r2SCAN+U gives calcium manganese pyrophosphate (space group P-1) a maximum atomic magnetic moment μ_max of 4.30 μ_B, a net magnetization of 0.00 T and an energy of the lowest non-ferromagnetic order relative to the ferromagnetic state of -2 meV per magnetic atom.
r2SCAN+rVV10 predicts that SrAlSi (space group P-6m2) has a crystallographic density D_x of 3.20 g/cm^3, a decomposition energy ΔE_d (compound minus competing phases) of -40 meV per atom, a cohesive energy E_c of 3.98 eV/atom and an electronic density of states at the Fermi level N(E_F) of 0.38 per eV per atom.
r2SCAN meta-GGA predicts that the (10-11) facet of Ca2Au15Sn2 (space group R-3m) has a DFT-r2SCAN COOH adsorption energy of -1.19 eV, a DFT-r2SCAN HCOO adsorption energy of -1.79 eV and an E_ads(COOH) − E_ads(HCOO) (r2SCAN) of 0.599 eV.
the study of doping limits (r2SCAN, against HSE06's band edges) predicts that weberite-type Y3TaO7 (space group C222_1) has an n-type doping limit below the conduction band minimum of 0.99 eV and an E_F − E_V at the p-type doping limit of 1.39 eV.
r2SCAN meta-GGA predicts that the (0001) surface of HfTi3 (space group P63/mmc) has a surface energy per unit area of 2.11 J/m^2.
r2SCAN meta-GGA gives beta-Rh2As a lowest antisite pair formation energy of 3.13 eV.
r2SCAN+rVV10 gives Ni3Bi2S2 (space group I2_13) a shear modulus of 25 GPa and a Young's modulus E of 69 GPa.
r2SCAN+rVV10 gives Li2GeF6 (space group P42/mnm) a magnetization M of 0.00 μB/atom.